OH-terminated amorphous TiO2 (4.1 OH nm⁻²), reaction O-H* + Ru(dmbd)(CO)3 → O-Ru(CO)3(dmbd·H)* (Ru(dmbd)(CO)3 = tricarbonyl(2,3-dimethylbutadiene)ruthenium), lateral cell area: 1.46 nm² by ωB97M-V//r2SCAN+rVV10 (remark: r2SCAN+rVV10 missed its lab check on barriers; a lower path may exist; its electronic state is in doubt; one patch of a glass that a learned potential made) → activation energy from the adsorbed state 0.94 eV
silicon-I, substitutional zinc neighboring a vacancy, charge -2, spin 1, about C3v symmetry, nucleus: Si with 4 Si at 2.36 to 2.37 Å, 3.99 Å from the atom with the most spin, mean of 3 alike by DD-PBE0 on HSE06 geometries → spin density integrated over the atom's Voronoi cell 0.024 electrons
the aqueous cleavage of the Si-F bond of Si(OSiH3)3-F (a cluster model of fluorinated SiO2) by water (helped by NH4⁺), 3 further explicit waters, etchant at 1 mol/L, an alternative to the lowest path found, associative path by ωB97M-V/SMD//B3LYP-D4 (remark: this method missed its lab check) → Gibbs free energy of activation ΔG‡ at 25 °C for the greatest climb from the reactants or any previously reached minimum 86.3 kJ mol⁻¹
first transition state in the aqueous cleavage of the Si-H bond of SiH(SiH3)2-H (a cluster model of silicon) by HO2⁻ (keeping its O-O bond), 3 further explicit waters, etchant at 1 mol/L, associative path; at this point: Si-O forms by ωB97M-V/SMD//B3LYP-D4 → Wiberg bond index (WBI) for the Si-H bond to the departing group 0.82, IAO charge on the central Si atom 0.30 e, IAO atomic charge on the departing H atom -0.24 e, forming-bond Si–O Wiberg index 0.20
gas-phase dissociative electron attachment e⁻ + Ru(cod) → Ru⁻ + cod, cod: 1,5-cyclooctadiene by PBE0-D3(BJ)//ωB97X-D3(BJ) (remark: not checked against measurements; an atom's spin-orbit lowering may be too small) → thermochemical threshold at 0 K 2.23 eV
HNMe2 adsorbed on GaN(0001), with OH on three in four of the top Ga atoms and H2O on the rest, coverage 0.95 per nm², reacted: C2H8N (with H from the surface, unbound) by RPBE-D3//r2SCAN+rVV10 (remark: not checked against measurements; the slab has an unscreened polarization field; the surface is metastable, as it has a lower form; other products may be lower) → reactive chemisorption energy, gas-phase reference (negative = exothermic) -1.13 eV
gas-phase reaction Rh(Me-amd)3 + H2 → RhH(Me-amd)2 + HMe-amd, Me-amd: N,N'-dimethylacetamidinato by transition-state theory on ωB97M(2)//PBE0-D3(BJ) (remark: not checked against measurements; oxidative addition wasn't searched) → log10(k′/s⁻¹), with k′ the pseudo-first-order rate constant at 100 Pa co-reactant and 200 °C -7.1, log10(k′/s⁻¹), with k′ the pseudo-first-order rate constant at 100 Pa co-reactant and 300 °C -5.1, log10(k′/s⁻¹), with k′ the pseudo-first-order rate constant at 100 Pa co-reactant and 400 °C -3.7
rhombohedral BTO, arsenic-for-oxygen substitution by DD-RSH-CAM (remark: a charge may not be stable; this method missed its lab check on levels) → emission linewidth at 300 K for hole capture by the -1 charge state 0.57 eV
rutile germania [P42/mnm], gallium-for-germanium substitution neighboring an oxygen monovacancy, charge +1, atom: Ge with 5 O at 1.77 to 1.88 Å, 2.1 Å from the defect by HSE06 ΔSCF on r2SCAN geometries (remark: such values missed their lab check) → ΔBE(Ge 2p) vs. defect-free bulk 0.70 eV
SiH3Cl adsorbed on α-quartz SiO2(0001) with 9.7 geminal silanols per nm², coverage 0.70 per nm², intact by r2SCAN+rVV10 in VASP (remark: this method missed its lab check) → adsorption energy (negative if bound) -0.32 eV
amorphous ternary oxide containing indium and zinc in a mole ratio of 1 to 3, O atom (neighbours Zn at 1.97 Å (which has 3 O), In at 2.10 Å (5 O), In at 2.21 Å (6 O), Zn at 2.23 Å (4 O); 2.64 Å from the defect) at an O vacancy holding one H (charge +1; as H on metal; the missing O was bonded to 4 Zn; nearest metals Zn at 1.7 Å, Zn at 2.0 Å, Zn at 2.4 Å, Zn at 2.6 Å and Zn at 3.4 Å) by HSE06 ΔSCF on r2SCAN geometries (remark: not checked against measurements; a learned potential made the glass; includes a lasting rearrangement of the glass; without the cell's charged background, about 0.2 eV higher per unit of positive charge) → E_B(O 1s) − ⟨E_B(O 1s, defect-free film)⟩ 0.16 eV
a 5-atom In cluster on monolayer MoS2, lowest heaped or upright form by r2SCAN+rVV10 → shortest In-In distance in the cluster 2.86 angstrom, d_min to surface S 2.80 angstrom, cluster net charge from Bader analysis 0.88 e, net spin magnetisation of the cluster by Hirshfeld partitioning 0.5 μB, binding energy of the cluster to the surface, relative to the free cluster in the same frozen geometry (positive if bound) 1.97 eV
splitting of an adsorbed C2H2 molecule into 2 CH adspecies on Cu(111) by harmonic transition-state theory on RPBE//rev-vdW-DF2 (remark: the saddle has no imaginary mode on a rigid slab) → log10 of the forward rate constant in s⁻¹ at 200 °C -9.0, log10 of the forward rate constant in s⁻¹ at 300 °C -5.1, log10 of the forward rate constant in s⁻¹ at 400 °C -2.4, log10 of the reverse rate constant in s⁻¹ at 300 °C, per site at unit coverages 10.2, log10 of the probability of reaction per surface impingement from the gas at 300 °C -15.6
gas-phase dissociation GaMe2(NHMe) → GaMe(NHMe) + CH3 by r2SCAN-D4//ωB97X-D3(BJ) (remark: not checked against measurements) → bond cleavage energy at 0 K 3.02 eV
wurtzite GaN with 16.7% Zn and 16.7% Si on the cation sublattice, (0001) growth plane, +2% biaxial strain, disorder represented by a single quasi-random Ga32Zn8Si8N48 supercell by r2SCAN+rVV10 (remark: not checked against measurements) → ε_⊥^S (static, E ⊥ c) 10.75, static dielectric constant along c at fixed strain 11.09
amorphous multicomponent oxide with In, Ga and Zn cations in a mole ratio of 1:1:2, In atom (bonded to 4 O at 2.04 to 2.13 Å), defect-free, melt-quenched sample 1 by HSE06 on r2SCAN geometries (remark: such values missed their lab check, which had only other elements; a learned potential made the glass) → ¹¹⁵In NQCC (C_Q) -288 MHz
the gas-phase dissociation Hf(OMe)4⁻ → Hf(OMe)3 + OCH3⁻ by ωB97M-V//ωB97X-D3(BJ) (remark: not checked against measurements; the ion is at best metastable) → dissociation energy at 0 K 2.85 eV
CrB-type HfAl, relaxed using the r2SCAN functional, a the shortest axis and b the longest by r2SCAN + spin-orbit coupling + Boltzmann transport with a constant relaxation time (remark: the same calculation in r2SCAN missed its lab check on Hall coefficients for a constant mean free path; so anisotropic that a polycrystal's value can lie far from the mean) → weak-field ordinary Hall coefficient at 295 K with the magnetic field along the a axis 10.4 ×10⁻¹⁰ m³/C, ordinary R_H at 295 K (H ∥ b, low-field limit, negative if electron-like) 0.874 ×10⁻¹⁰ m³/C, low-field ordinary Hall coeff. (295 K, B ∥ c, n-type negative) 0.957 ×10⁻¹⁰ m³/C, 295 K ordinary Hall coeff. (low field, avg. over directions, − for electrons, + for holes) 4.07 ×10⁻¹⁰ m³/C
gas-phase reaction VI4 → VI3 + I by a collision-limit estimate on r2SCAN-D4//PBE0-D3(BJ) (remark: not checked against measurements) → upper limit of log10 k∞ (k∞ in s⁻¹) at 200 °C -4.9, upper limit of log10 k∞ (k∞ in s⁻¹) at 300 °C -1.0, upper limit of log10 k∞ (k∞ in s⁻¹) at 400 °C 1.7
theta-TaN [P-6m2], Ir on Ta's site by PBEsol (remark: a doubtful electronic state; not checked against measurements) → ΔE_f at a hydrostatic volume change ΔV/V_0 = -1.5% 35 meV, ΔE_f at a hydrostatic volume change ΔV/V_0 = +1.5% -39 meV, formation energy relative to the unstrained crystal at -2% biaxial strain in the (001) plane 26 meV, formation energy relative to the unstrained crystal at +2% biaxial strain in the (001) plane -111 meV, ΔE_f at -1% strain under uniaxial stress along [100] 10 meV, ΔE_f at +1% strain under uniaxial stress along [100] -14 meV
nickel monoaluminide [Pm-3m], fluorine interstitial by r²SCAN → ΔV_rel, 216-site supercell 15.2 Å³, shortest defect–Al distance 1.78 angstrom
gas-phase reaction Fe(nacnac)3 → Fe(nacnac)2 + nacnac, nacnac: N,N'-dimethyl-2,4-pentanediiminato by a collision-limit estimate on ωB97M-V//PBE0-D3(BJ) (remark: not checked against measurements; the functionals disagree widely; a ground state's spin is unsure) → upper limit of log10 k∞ (k∞ in s⁻¹) at 200 °C 8.0, upper limit of log10 k∞ (k∞ in s⁻¹) at 300 °C 10.9, upper limit of log10 k∞ (k∞ in s⁻¹) at 400 °C 12.9
copper dialuminide [I4/mcm], V_Al–H complex, H neighboring 2 Al, incl. Al vacancy formation, μ_H from H2(g), μ_Al from pure Al by RPBE on rescaled r2SCAN geometries (remark: not checked against measurements) → dissolution energy neglecting zero-point vibrations 1.57 eV, heat of solution with the ZPE correction calculated in r2SCAN 1.63 eV
cation-deficient wurtzite GaN with 6.25% of cation sites vacant to compensate Zr on 18.8% of cation sites, fully relaxed, single Ga36Zr9N48 SQS by r2SCAN+rVV10 → average volume per cation 23.99 Å³, ratio of the c to the a lattice parameter 1.582, mean u parameter 0.3946